Relaxed structures from a DFT study of these cases:
- a Si vacancy with added 2 H near the interface of SiO2 on the polar faces of 4H-SiC
- a Si vacancy near the interface of SiO2 on the polar faces of 4H-SiC

They can include metastable forms and reference structures, such as a clean host or a free molecule. Learned potentials proposed many of the starting structures, and made any amorphous part.

A periodic cell (C91H10O63Si119, charge +3, net moment 1 μB), relaxed in r2SCAN:
283
Lattice="11.0972 0 0 -0.4268 11.089 0 -0.8096 0.6209 25.9901" pbc="T T T"
C 4.055 4.62 0.508
C 4.924 1.624 0.643
C 3.143 7.607 0.584
C 7.954 1.023 0.734
C 0.963 5.287 0.723
C 6.145 6.85 0.686
C 8.271 9.009 0.7
C 10.846 0.095 0.754
C 1.882 2.367 0.76
C 10.01 3.032 0.777
C 7.028 3.876 0.774
C 9.174 6.05 0.812
C 0.174 8.273 0.798
C 5.295 9.802 0.778
C 2.31 10.546 0.753
Si 3.621 2.886 1.234
Si 2.745 5.839 1.158
Si 6.592 2.161 1.34
Si 5.735 5.117 1.286
Si 7.844 7.304 1.344
Si 4.86 8.07 1.308
Si 1.886 8.803 1.327
Si 7.027 10.304 1.264
Si 1.454 0.647 1.373
Si 0.601 3.563 1.375
Si 8.734 4.3 1.384
Si -0.232 6.57 1.43
Si 9.978 9.483 1.37
Si 4.027 11.029 1.354
Si 9.63 1.347 1.488
C 2.754 5.831 3.122
C 6.597 2.136 3.235
C 3.623 2.885 3.167
C 5.733 5.098 3.195
C 7.876 7.303 3.234
C 4.875 8.057 3.206
C 1.908 8.791 3.226
C 7.036 10.296 3.191
C 4.037 11.023 3.241
C 1.471 0.654 3.261
C 9.605 1.372 3.329
C 0.622 3.596 3.261
C 8.739 4.34 3.264
C -0.219 6.557 3.289
C 10.003 9.507 3.259
Si 5.315 3.373 3.836
Si 2.345 4.114 3.813
Si 7.443 5.579 3.847
Si 4.453 6.327 3.812
Si 1.502 7.059 3.841
Si 6.592 8.556 3.823
Si 6.175 0.414 3.853
Si 3.188 1.166 3.85
Si 0.214 1.882 3.914
Si 8.303 2.616 3.882
Si 10.45 4.829 3.885
Si 9.585 7.79 3.88
Si 3.609 9.293 3.853
Si 0.624 10.011 3.872
Si 8.73 10.735 3.891
C 2.356 4.116 5.74
C 4.469 6.33 5.732
C 1.51 7.062 5.75
C 6.602 8.551 5.739
C 6.182 0.404 5.761
C 3.195 1.162 5.766
C 0.212 1.885 5.801
C 8.309 2.614 5.775
C 5.327 3.368 5.752
C 10.456 4.836 5.775
C 7.457 5.58 5.753
C 9.599 7.793 5.776
C 3.621 9.291 5.763
C 0.635 10.015 5.782
C 8.737 10.74 5.784
Si 1.493 0.657 6.398
Si 9.591 1.379 6.382
Si 6.601 2.124 6.374
Si 3.626 2.883 6.38
Si 0.655 3.617 6.375
Si 8.743 4.342 6.363
Si 5.745 5.099 6.355
Si 2.78 5.835 6.376
Si -0.196 6.565 6.36
Si 7.88 7.313 6.352
Si 4.898 8.054 6.361
Si 1.924 8.785 6.384
Si 10.024 9.517 6.393
Si 7.029 10.264 6.388
Si 4.048 11.016 6.381
C 1.496 0.661 8.307
C 9.595 1.374 8.274
C 6.604 2.116 8.279
C 3.636 2.881 8.3
C 0.67 3.62 8.272
C 8.755 4.336 8.26
C 5.752 5.103 8.262
C 2.789 5.839 8.299
C -0.179 6.571 8.254
C 7.89 7.316 8.252
C 4.912 8.056 8.278
C 1.933 8.788 8.297
C 10.031 9.522 8.3
C 7.036 10.266 8.304
C 4.052 11.016 8.296
Si 10.069 3.086 8.847
Si 7.016 3.847 8.84
Si 9.202 6.087 8.801
Si 7.893 0.902 8.924
Si 4.903 1.647 8.935
Si 1.934 2.392 8.924
Si 4.059 4.604 8.919
Si 1.088 5.337 8.909
Si 6.188 6.824 8.878
Si 3.22 7.564 8.925
Si 0.225 8.291 8.9
Si 8.319 9.033 8.899
Si 5.325 9.78 8.91
Si 2.351 10.518 8.915
Si -0.644 11.253 8.912
C 10.092 3.066 10.724
C 7.015 3.842 10.716
C 9.22 6.08 10.661
C 1.106 5.337 10.85
C 6.21 6.832 10.822
C 0.226 8.287 10.814
C 8.316 9.017 10.844
C 5.322 9.796 10.826
C 2.346 10.527 10.82
C -0.649 11.255 10.828
C 7.896 0.899 10.874
C 4.904 1.656 10.887
C 1.94 2.402 10.851
C 4.077 4.616 10.857
C 3.247 7.581 10.871
Si 8.777 4.317 11.089
Si 7.944 7.252 11.274
Si 1.491 0.671 11.421
Si 5.806 5.095 11.391
Si -0.204 6.548 11.384
Si 1.929 8.808 11.431
Si 10.04 9.527 11.407
Si 9.609 1.401 11.464
Si 6.624 2.156 11.464
Si 3.628 2.906 11.504
Si 0.643 3.611 11.46
Si 2.819 5.861 11.477
Si 4.967 8.101 11.488
Si 7.009 10.25 11.462
Si 4.034 11.012 11.476
C 8.803 4.277 12.822
O 8.144 7.012 13.039
C 1.474 0.676 13.292
C 5.89 5.151 13.326
C -0.241 6.516 13.317
C 1.906 8.818 13.321
C 9.985 9.509 13.315
C 6.633 2.2 13.438
C 0.613 3.626 13.435
C 2.88 5.926 13.434
C 6.92 10.222 13.379
C 4.014 11.025 13.416
C 9.586 1.412 13.493
C 3.615 2.957 13.497
C 5.121 8.225 13.538
Si 7.725 5.352 13.77
Si 9.597 7.746 13.771
Si 8.387 2.849 13.907
Si 10.254 4.768 13.859
Si 4.678 6.436 13.905
Si 1.46 7.106 13.929
Si 0.621 10.046 13.927
Si 6.136 0.462 13.993
Si 3.16 1.177 13.977
Si 0.239 1.871 14.024
Si 5.37 3.451 13.99
Si 8.667 10.735 13.958
Si 2.294 4.227 14.078
C 6.426 8.942 14.114
Si 3.577 9.29 14.055
C 8.767 4.446 15.16
O 8.955 7.688 15.263
H 1.237 7.197 15.371
O 8.433 10.292 15.55
O 6.016 0.399 15.641
O 2.973 1.052 15.611
O 5.531 3.699 15.642
Si 7.785 8.782 15.609
O 0.662 10.234 15.578
O 0.435 1.686 15.688
O 2.002 4.534 15.691
O 5.053 6.305 15.686
O 3.316 9.009 15.681
Si 1.544 0.582 16.245
H 8.732 4.537 16.243
H 5.025 7.118 16.252
Si 5.253 4.886 16.668
Si 2.369 5.194 17.129
O 2.461 6.82 17.097
Si 3.013 8.342 17.134
Si 6.16 0.862 17.151
H 10.397 1.795 17.152
O 7.657 8.494 17.215
O 7.399 1.844 17.309
O 3.874 4.669 17.427
H 7.044 10.125 17.636
O 4.581 8.2 17.675
O 1.696 0.497 17.839
O 6.279 5.351 17.798
O 4.826 1.37 17.855
O 9.931 1.488 17.942
O 6.163 10.426 17.968
O 2.154 9.205 18.165
Si 8.567 2.18 18.412
O 1.489 4.664 18.36
O 8.693 3.793 18.521
O 8.79 6.464 18.664
Si 8.097 7.912 18.716
Si 5.454 8.999 18.773
Si 1.469 10.447 18.993
Si 4.497 2.226 19.226
O 2.96 2.663 19.242
O 5.496 3.461 19.358
Si 5.873 5.021 19.402
O 6.587 8.033 19.354
Si 8.677 5.072 19.523
O 8.971 8.908 19.586
O 0.034 10.15 19.593
Si 1.85 3.751 19.681
O 8.055 1.459 19.759
H 4.796 5.876 19.883
O 4.59 9.668 19.881
O 0.497 3.018 20.166
O 7.229 5.183 20.249
O 2.393 10.811 20.284
O 4.89 1.237 20.418
O 9.818 4.894 20.626
Si 9.959 9.713 20.602
Si 3.94 10.849 20.782
O 2.433 4.648 20.911
O 9.125 10.945 21.228
Si 8.599 1.167 21.268
Si -0.532 3.602 21.299
O 9.488 2.468 21.663
O 1.01 6.665 21.719
O -0.51 8.829 21.789
O 7.299 0.949 22.207
Si 1.629 5.248 22.21
O 4.537 10.616 22.247
O 0.397 4.192 22.498
Si 0.099 7.616 22.669
Si 5.61 11.522 23.113
O 9.921 6.748 23.18
O 2.494 5.542 23.537
O 5.173 1.563 23.821
O 1.07 8.045 23.903
O 8.831 4.433 24.092
O 4.062 3.697 24.199
O 3.897 8.15 24.235
O 9.747 2.002 24.291
O 5.065 5.975 24.302
O 6.647 8.247 24.26
O 2.41 10.134 24.328
O 8.702 10.349 24.319
O 6.165 10.66 24.332
O -0.009 11.202 24.318
O 2.585 1.59 24.366
Si 9.57 5.857 24.477
Si 3.662 5.173 24.617
Si 2.399 8.562 24.709
Si 4.038 2.209 24.753
Si 5.293 7.504 24.805
Si 7.313 9.649 24.84
Si 1.488 11.313 24.901
Si 9.626 11.601 24.878
Si 8.792 3.096 25.04
O 7.436 2.12 25.322
O -0.097 5.69 25.274
O 8.521 6.743 25.35
H 0.996 2.999 25.654
H 6.254 4.486 25.668
H -0.656 8.844 25.692
H 4.448 10.44 25.676

A periodic cell (C91H10O63Si119, charge +3, net moment 1 μB), relaxed in r2SCAN:
283
Lattice="11.0972 0 0 -0.4268 11.089 0 -0.8096 0.6209 25.9901" pbc="T T T"
C 4.056 4.629 0.507
C 4.927 1.633 0.647
C 3.153 7.614 0.598
C 7.959 1.03 0.734
C 0.967 5.294 0.722
C 6.152 6.856 0.688
C 8.277 9.015 0.701
C 10.85 0.103 0.751
C 1.886 2.374 0.758
C 10.015 3.04 0.776
C 7.032 3.882 0.771
C 9.178 6.057 0.812
C 0.18 8.28 0.799
C 5.3 9.808 0.778
C 2.315 10.553 0.753
Si 3.623 2.894 1.233
Si 2.749 5.846 1.161
Si 6.595 2.167 1.34
Si 5.737 5.122 1.284
Si 7.849 7.31 1.344
Si 4.868 8.076 1.312
Si 1.891 8.81 1.33
Si 7.032 10.311 1.262
Si 1.458 0.653 1.372
Si 0.605 3.57 1.373
Si 8.737 4.306 1.381
Si -0.228 6.577 1.429
Si 9.983 9.491 1.369
Si 4.031 11.036 1.354
Si 9.634 1.354 1.486
C 2.755 5.836 3.123
C 6.599 2.141 3.235
C 3.625 2.891 3.167
C 5.734 5.103 3.194
C 7.879 7.309 3.234
C 4.879 8.062 3.209
C 1.91 8.796 3.228
C 7.038 10.301 3.191
C 4.039 11.028 3.241
C 1.472 0.659 3.26
C 9.608 1.377 3.328
C 0.624 3.601 3.26
C 8.741 4.345 3.262
C -0.217 6.563 3.288
C 10.006 9.512 3.258
Si 3.189 1.171 3.849
Si 5.317 3.378 3.835
Si 2.347 4.119 3.813
Si 7.445 5.583 3.845
Si 4.454 6.332 3.812
Si 1.504 7.064 3.841
Si 6.595 8.561 3.824
Si 6.177 0.419 3.851
Si 0.216 1.887 3.912
Si 8.305 2.621 3.88
Si 10.451 4.834 3.882
Si 9.587 7.795 3.879
Si 3.612 9.297 3.853
Si 0.625 10.017 3.872
Si 8.732 10.74 3.889
C 2.356 4.119 5.739
C 4.468 6.333 5.731
C 1.509 7.065 5.749
C 6.602 8.554 5.74
C 6.182 0.407 5.759
C 3.194 1.165 5.764
C 0.212 1.889 5.8
C 8.31 2.618 5.773
C 5.327 3.371 5.751
C 10.456 4.84 5.774
C 7.456 5.584 5.751
C 9.598 7.797 5.775
C 3.62 9.294 5.763
C 0.634 10.019 5.782
C 8.737 10.743 5.783
Si 1.493 0.66 6.396
Si 9.591 1.383 6.379
Si 6.601 2.127 6.37
Si 3.626 2.886 6.378
Si 0.655 3.621 6.373
Si 8.742 4.346 6.361
Si 5.744 5.102 6.353
Si 2.779 5.838 6.376
Si -0.197 6.569 6.359
Si 7.879 7.316 6.352
Si 4.898 8.056 6.359
Si 1.923 8.787 6.383
Si 10.023 9.52 6.392
Si 7.03 10.267 6.385
Si 4.048 11.018 6.378
C 1.493 0.663 8.305
C 9.593 1.376 8.273
C 6.603 2.117 8.275
C 3.633 2.883 8.297
C 0.667 3.622 8.269
C 8.753 4.338 8.258
C 5.749 5.104 8.26
C 2.786 5.841 8.297
C -0.183 6.573 8.253
C 7.888 7.318 8.253
C 4.909 8.056 8.275
C 1.929 8.788 8.296
C 10.028 9.523 8.302
C 7.034 10.268 8.303
C 4.05 11.017 8.293
Si 10.067 3.089 8.843
Si 7.013 3.848 8.836
Si 9.199 6.089 8.801
Si 7.892 0.905 8.919
Si 4.901 1.649 8.929
Si 1.931 2.394 8.92
Si 4.056 4.606 8.918
Si 1.085 5.34 8.909
Si 6.184 6.825 8.878
Si 3.218 7.565 8.926
Si 0.222 8.291 8.9
Si 8.315 9.034 8.897
Si 5.323 9.778 8.904
Si 2.347 10.517 8.909
Si -0.647 11.253 8.909
C 10.089 3.068 10.72
C 7.01 3.841 10.71
C 9.213 6.081 10.662
C 1.935 2.402 10.847
C 1.1 5.339 10.846
C 6.204 6.831 10.819
C 0.22 8.286 10.816
C 5.318 9.792 10.818
C 2.34 10.523 10.814
C -0.654 11.253 10.828
C 7.894 0.902 10.875
C 4.9 1.655 10.883
C 4.071 4.617 10.851
C 3.245 7.581 10.87
C 8.308 9.018 10.85
Si 8.771 4.317 11.087
Si 7.934 7.249 11.275
Si 1.487 0.67 11.409
Si 5.799 5.094 11.394
Si -0.211 6.546 11.386
Si 1.928 8.802 11.431
Si 10.035 9.524 11.407
Si 7 10.254 11.447
Si 9.61 1.407 11.459
Si 6.62 2.16 11.454
Si 3.625 2.911 11.497
Si 0.64 3.615 11.457
Si 2.814 5.86 11.484
Si 4.964 8.096 11.498
Si 4.03 11.005 11.452
C 8.795 4.274 12.82
O 8.132 7.013 13.042
C 1.466 0.668 13.283
C 5.883 5.141 13.303
C -0.255 6.515 13.324
C 1.899 8.81 13.322
C 9.972 9.504 13.322
C 6.628 2.2 13.449
C 0.608 3.627 13.428
C 2.868 5.92 13.415
C 6.9 10.237 13.388
C 4.002 11.012 13.395
C 9.593 1.42 13.497
C 3.606 2.953 13.488
C 5.116 8.211 13.523
Si 7.701 5.337 13.766
Si 9.577 7.735 13.777
Si 6.109 0.476 13.921
Si 3.147 1.177 13.919
Si 8.387 2.852 13.913
Si 10.245 4.765 13.858
Si 1.458 7.091 13.929
Si 0.617 10.036 13.924
Si 8.666 10.753 13.937
Si 0.254 1.879 14.022
Si 5.361 3.464 14.012
Si 4.675 6.411 13.994
Si 2.289 4.237 14.074
C 6.396 8.946 14.101
Si 3.575 9.254 14.064
C 8.757 4.441 15.157
O 8.909 7.691 15.274
H 1.237 7.192 15.369
O 8.396 10.326 15.524
O 3.066 0.961 15.587
O 5.511 3.679 15.648
O 4.914 6.257 15.62
Si 7.763 8.812 15.554
O 0.663 10.234 15.572
O 5.692 0.478 15.711
O 0.537 1.703 15.678
O 2 4.519 15.685
O 3.34 9.023 15.697
H 4.679 0.561 15.764
Si 1.59 0.557 16.244
H 8.712 4.528 16.239
Si 5.199 4.976 16.584
Si 2.381 5.181 17.128
O 2.418 6.804 17.096
Si 3.048 8.293 17.143
O 7.468 1.7 17.242
H -0.593 1.867 17.212
Si 6.208 0.738 17.325
O 7.877 8.693 17.283
O 3.874 4.647 17.438
H 7.433 9.56 17.567
O 6.267 5.341 17.733
O 1.747 0.488 17.833
O 4.524 8.194 17.812
O 4.877 1.36 17.945
O 9.996 1.492 17.943
O 6.124 10.333 17.92
O 2.12 9.177 18.125
O 1.476 4.633 18.343
Si 8.595 2.132 18.374
O 8.661 3.75 18.465
O 8.813 6.444 18.585
Si 8.157 7.878 18.83
Si 5.448 9.043 18.793
Si 1.492 10.412 18.981
Si 4.507 2.247 19.288
O 2.963 2.655 19.26
Si 5.859 5.047 19.325
O 6.62 8.044 19.292
O 5.503 3.479 19.404
Si 8.666 5.042 19.454
O 0.042 10.158 19.589
O 8.065 1.422 19.723
Si 1.846 3.746 19.672
O 9.034 8.804 19.747
H 4.797 5.911 19.824
O 4.712 9.683 20.014
O 0.498 3.002 20.166
O 7.228 5.224 20.17
O 2.429 10.762 20.265
O 4.865 1.266 20.498
O 9.81 4.88 20.556
Si 10.02 9.732 20.662
Si 3.955 10.853 20.829
O 2.416 4.657 20.899
O 9.148 10.963 21.231
Si 8.594 1.166 21.252
Si -0.545 3.607 21.271
O 9.459 2.486 21.637
O 1.011 6.687 21.724
O -0.421 8.906 21.87
O 7.294 0.934 22.187
Si 1.618 5.257 22.198
O 4.492 10.65 22.323
O 0.367 4.217 22.474
Si 0.125 7.631 22.701
Si 5.613 11.54 23.13
O 9.926 6.773 23.183
O 2.485 5.538 23.528
O 5.219 1.606 23.85
O 1.086 8.013 23.95
O 8.834 4.446 24.091
O 4.052 3.706 24.202
O 3.906 8.16 24.244
O 9.751 2.012 24.282
O 5.062 5.983 24.3
O 6.652 8.257 24.259
O 2.403 10.129 24.331
O 8.713 10.354 24.319
O 6.181 10.677 24.343
O -0.001 11.22 24.317
O 2.609 1.584 24.36
Si 9.573 5.87 24.474
Si 3.656 5.184 24.611
Si 2.411 8.563 24.729
Si 4.05 2.221 24.758
Si 5.301 7.509 24.806
Si 7.322 9.657 24.841
Si 1.495 11.317 24.901
Si 9.631 11.612 24.874
Si 8.8 3.106 25.038
O 7.45 2.125 25.325
O -0.098 5.691 25.274
O 8.525 6.754 25.35
H 1 3.006 25.652
H 6.255 4.491 25.666
H -0.649 8.853 25.693
H 4.452 10.443 25.676

A periodic cell (C91H10O63Si119, charge +4), relaxed in r2SCAN:
283
Lattice="11.0972 0 0 -0.4268 11.089 0 -0.8096 0.6209 25.9901" pbc="T T T"
C 4.062 4.636 0.499
C 4.928 1.635 0.637
C 3.158 7.629 0.598
C 7.95 1.044 0.73
C 0.966 5.306 0.716
C 6.151 6.87 0.69
C 8.273 9.032 0.7
C 2.31 10.566 0.743
C 10.844 0.119 0.751
C 1.881 2.389 0.751
C 10.005 3.056 0.769
C 7.027 3.897 0.774
C 9.176 6.071 0.807
C 0.176 8.295 0.791
C 5.295 9.821 0.775
Si 2.748 5.858 1.15
Si 3.621 2.902 1.222
Si 6.589 2.182 1.339
Si 5.736 5.138 1.287
Si 7.847 7.326 1.343
Si 4.867 8.091 1.314
Si 1.888 8.824 1.323
Si 7.025 10.327 1.259
Si 1.453 0.669 1.366
Si 0.599 3.584 1.368
Si 8.731 4.323 1.381
Si -0.231 6.592 1.421
Si 9.979 9.506 1.368
Si 4.025 11.047 1.351
Si 9.625 1.371 1.482
C 2.745 5.856 3.115
C 6.587 2.163 3.233
C 3.615 2.91 3.158
C 5.723 5.124 3.194
C 7.87 7.33 3.232
C 4.87 8.083 3.208
C 1.899 8.817 3.221
C 7.027 10.322 3.187
C 4.027 11.048 3.236
C 1.462 0.68 3.254
C 9.595 1.4 3.324
C 0.612 3.622 3.255
C 8.73 4.367 3.26
C -0.227 6.583 3.282
C 9.995 9.533 3.255
Si 6.164 0.442 3.846
Si 3.177 1.193 3.841
Si 5.304 3.4 3.83
Si 2.334 4.14 3.803
Si 7.433 5.606 3.843
Si 4.441 6.353 3.808
Si 1.492 7.085 3.833
Si 6.584 8.583 3.819
Si 3.6 9.319 3.847
Si 0.203 1.91 3.905
Si 8.292 2.645 3.876
Si 10.44 4.856 3.878
Si 9.577 7.816 3.874
Si 0.614 10.039 3.865
Si 8.72 10.763 3.883
C 5.308 3.4 5.747
C 2.337 4.147 5.733
C 7.438 5.612 5.75
C 4.448 6.361 5.729
C 1.489 7.093 5.745
C 6.585 8.582 5.735
C 6.164 0.436 5.754
C 3.176 1.195 5.757
C 0.193 1.918 5.795
C 8.291 2.649 5.771
C 10.437 4.868 5.771
C 9.581 7.825 5.772
C 3.602 9.323 5.757
C 0.617 10.049 5.775
C 8.72 10.773 5.778
Si 5.724 5.131 6.347
Si 7.861 7.345 6.344
Si 4.878 8.085 6.349
Si 1.474 0.691 6.386
Si 9.572 1.415 6.371
Si 6.581 2.158 6.363
Si 3.605 2.916 6.37
Si 0.635 3.651 6.369
Si 8.723 4.378 6.358
Si 2.757 5.865 6.368
Si -0.217 6.597 6.355
Si 1.903 8.818 6.373
Si 10.006 9.551 6.382
Si 7.011 10.297 6.373
Si 4.027 11.049 6.366
C 7.863 7.353 8.249
C 1.469 0.702 8.297
C 9.569 1.415 8.266
C 6.578 2.155 8.271
C 3.606 2.92 8.294
C 0.64 3.659 8.272
C 8.728 4.378 8.261
C 5.723 5.141 8.258
C 2.756 5.873 8.295
C -0.211 6.607 8.254
C 4.883 8.091 8.27
C 1.903 8.825 8.289
C 10.005 9.56 8.294
C 7.009 10.303 8.292
C 4.022 11.055 8.283
Si 10.039 3.128 8.841
Si 6.989 3.887 8.831
Si 9.171 6.13 8.805
Si 7.867 0.941 8.902
Si 4.874 1.686 8.917
Si 1.904 2.432 8.915
Si 4.029 4.643 8.912
Si 1.053 5.377 8.912
Si 6.161 6.861 8.867
Si 3.187 7.598 8.906
Si 0.195 8.326 8.887
Si 8.291 9.07 8.88
Si 5.294 9.82 8.883
Si 2.319 10.557 8.898
Si -0.67 11.295 8.894
C 10.052 3.115 10.724
C 6.981 3.888 10.708
C 9.177 6.133 10.68
C 1.902 2.448 10.849
C 6.173 6.877 10.822
C 0.189 8.327 10.804
C 8.282 9.062 10.834
C 5.279 9.84 10.8
C 2.306 10.57 10.811
C -0.681 11.303 10.813
C 7.861 0.938 10.859
C 4.868 1.699 10.872
C 4.038 4.66 10.852
C 1.058 5.385 10.868
C 3.203 7.617 10.851
Si 8.737 4.366 11.093
Si 7.905 7.305 11.286
Si 1.453 0.72 11.409
Si 9.574 1.447 11.44
Si 6.589 2.2 11.434
Si 5.767 5.138 11.387
Si -0.253 6.604 11.406
Si 4.91 8.141 11.43
Si 1.891 8.846 11.403
Si 10.012 9.573 11.376
Si 6.968 10.29 11.404
Si 3.993 11.059 11.444
Si 3.594 2.95 11.491
Si 0.602 3.653 11.462
Si 2.779 5.901 11.48
C 8.763 4.341 12.831
O 8.077 7.096 13.116
C 1.434 0.726 13.296
C 5.848 5.189 13.307
C 1.864 8.851 13.297
C 9.963 9.577 13.264
C 6.88 10.199 13.349
C 6.604 2.229 13.398
C 2.833 5.964 13.431
C -0.306 6.586 13.37
C 5.05 8.258 13.443
C 3.971 11.067 13.397
C 9.536 1.46 13.479
C 3.581 2.995 13.486
C 0.564 3.664 13.454
Si 7.664 5.403 13.775
Si 8.341 2.9 13.892
Si 10.209 4.824 13.878
Si 1.422 7.143 13.933
Si 9.527 7.851 13.867
Si 0.591 10.089 13.89
Si 8.661 10.78 13.933
Si 6.087 0.513 13.956
Si 3.123 1.229 13.965
Si 0.186 1.909 14.028
Si 5.34 3.484 13.983
Si 4.636 6.44 14
C 6.276 8.975 13.954
Si 3.515 9.339 14.011
Si 2.261 4.264 14.066
O 6.765 8.528 15.106
C 8.717 4.508 15.173
H 1.232 7.271 15.381
O 8.625 10.391 15.548
O 6.081 0.411 15.571
O 2.932 1.08 15.605
O 5.541 3.698 15.619
O 3.327 8.989 15.642
O 0.654 10.221 15.554
O 0.356 1.656 15.735
O 1.981 4.527 15.687
O 4.907 6.293 15.66
Si 8.396 8.783 15.715
Si 1.528 0.56 16.229
H 8.666 4.586 16.258
Si 5.222 4.95 16.58
H 5.077 7.57 16.973
Si 6.298 0.732 17.116
H -0.547 1.812 17.08
Si 2.392 5.147 17.122
O 2.431 6.784 17.127
Si 2.968 8.292 17.056
O 7.646 1.648 17.236
O 8.577 8.402 17.235
O 3.889 4.631 17.424
O 4.61 8.143 17.635
O 5.023 1.509 17.72
O 6.272 5.338 17.743
O 1.649 0.461 17.833
O 6.131 10.368 17.826
O 10.182 1.767 18.026
O 2.195 9.191 18.108
O 1.51 4.57 18.339
Si 8.546 2.148 18.457
O 8.623 3.73 18.61
H -0.247 2.114 18.691
O 8.961 6.35 18.723
Si 8.38 7.848 18.746
Si 5.639 9.091 18.66
O 6.768 8.012 18.978
Si 1.498 10.399 18.979
Si 4.606 2.199 19.142
O 3.033 2.57 19.213
Si 5.875 5.045 19.349
O 5.521 3.475 19.432
Si 1.929 3.667 19.646
Si 8.68 5.028 19.608
O 0.059 10.111 19.599
O 8.202 1.295 19.748
H 4.802 5.923 19.805
O 9.074 8.689 19.89
O 4.707 9.49 19.861
O 0.513 2.924 20.069
O 5.024 1.099 20.231
O 7.212 5.243 20.239
O 2.489 10.726 20.216
O 9.823 4.775 20.691
Si 10.083 9.637 20.724
Si 4.053 10.743 20.685
O 2.469 4.556 20.883
Si 8.662 1.054 21.313
Si -0.477 3.5 21.304
O 9.211 10.86 21.31
O 9.565 2.354 21.65
O 1.037 6.567 21.725
O -0.265 8.859 21.896
O 7.325 0.902 22.187
Si 1.687 5.161 22.198
O 4.587 10.584 22.18
O 0.493 4.053 22.466
Si 0.198 7.548 22.717
Si 5.615 11.491 23.092
O 9.959 6.742 23.172
O 2.542 5.463 23.515
O 5.157 1.529 23.771
O 1.162 7.924 23.955
O 8.833 4.446 24.073
O 4.162 3.697 24.219
O 3.938 8.196 24.245
O 9.724 2.019 24.284
O 5.082 6.001 24.296
O 6.676 8.253 24.263
O 2.374 10.13 24.305
O 8.706 10.371 24.316
O 6.166 10.656 24.326
O -0.011 11.247 24.307
O 2.601 1.606 24.356
Si 9.572 5.865 24.475
Si 3.707 5.163 24.622
Si 4.064 2.202 24.745
Si 2.438 8.571 24.734
Si 5.318 7.523 24.812
Si 7.325 9.661 24.844
Si 1.487 11.332 24.891
Si 9.625 11.626 24.88
Si 8.777 3.117 25.036
O 7.414 2.149 25.315
O -0.098 5.685 25.27
O 8.529 6.756 25.343
H 0.991 3.02 25.645
H 6.252 4.506 25.669
H -0.658 8.87 25.685
H 4.447 10.455 25.673
